Calculations on a neutral vacant gold site in Au1 In1 Sn1 Zr1 in Pmmm (32 atoms per supercell) with HSE06 hybrid DFT yield a DOS within ~0.4 eV of E_F of 0.341 states/eV per atom.

With r2SCAN meta-GGA, we obtain for Bi1 Hg4 In2 Sb1 Sr2 in Cm a DOS within ~0.4 eV of E_F of 0.264 states/eV per atom and a ΔH_mix relative to SrHg2InBi (C2/m) and SrHg2InSb (C2/m) of 0.445 meV/atom.

Calculations on B9 Pb1 Ru8 in Cc (middle dopant–dopant configuration) with HSE12+SOC yield a DOS within ~0.4 eV of E_F of 0.169 states/eV per atom.

With r2SCAN meta-GGA, we obtain for BaMgAu2Ga in I-4m2 a DOS within ~0.4 eV of E_F of 0.506 states/eV per atom.

Calculations on Co1 Cu1 La1 P2 in I-4m2 with v2-sregTM yield a DOS within ~0.4 eV of E_F of 0.600 states/eV per atom.

With r2SCAN meta-GGA, we obtain for Al4 Co2 Ni1 Ru1 in C2 (remark: doubtful: the cells may be in different spin or electronic states, so their differences needn't come from the stated change) a DOS within ~0.4 eV of E_F of 0.276 states/eV per atom and a spin polarization ratio near the Fermi energy of 6.63 %.

With r2SCAN+SOC, we obtain for a neutral vacant palladium site (14-fold site) in Pd4 Ti3 in R-3 (28 atoms per supercell) a DOS within ~0.4 eV of E_F of 0.943 states/eV per atom.

Calculations on aluminum on the zinc site in Ga3 La2 Rh4 Zn1 in P-4m2 (1-in-4 replacement) with DFT (PBEsol) yield a DOS within ~0.4 eV of E_F of 0.512 states/eV per atom.

Calculations on Tl substituting for Al in Au5Ag4Al in P4/mmm (1 in 4) with DFT (PBEsol) yield a DOS within ~0.4 eV of E_F of 0.278 states/eV per atom.

Calculations on Ag5 Cu6 Ni1 Sn4 in Pm with HSEsol yield a DOS within ~0.4 eV of E_F of 0.242 states/eV per atom.

Calculations on a neutral vacant rhodium site in In1 P1 Rh2 in Pmmn (32 atoms per supercell) with HSE06 hybrid DFT yield a DOS within ~0.4 eV of E_F of 0.275 states/eV per atom.

Calculations on a neutral silver-on-magnesium antisite (next to 4 Ag, 8 Ca and 2 Mg) in Ag1 Ca3 Mg2 in C2/m (36 atoms per supercell) with DFT-LDA yield a DOS within ~0.4 eV of E_F of 0.759 states/eV per atom.